Simulation summary

Within DFT (r2SCAN), In2AlGaS4 (C2) is found to have a hole mass (harmonic mean over directions) of 0.647 m_e, a shear modulus (Hill average) of 10.41 GPa, a Young's modulus (Hill average) of 26.96 GPa, a highest zone-centre vibration of the computed cell of 466.0 cm⁻¹, an energy of mixing from InAlS2 and InGaS2 in the P-1 structure of 1.645 meV/atom and a Poisson's ratio (Hill average) of 0.295. Ca2SnGeP4 (I-4) was studied in DFT-LDA, where its hole mass (harmonic mean over directions) equals 0.365 m_e. SrZrAs2O8 (C2/m) was studied in TM (remark: doubtful), where its hole mass (harmonic mean over directions) equals 4.002 m_e. Within PBEsol+D3, BeCdHgSe3 (Cm) is found to have a hole mass (harmonic mean over directions) of 0.144 m_e.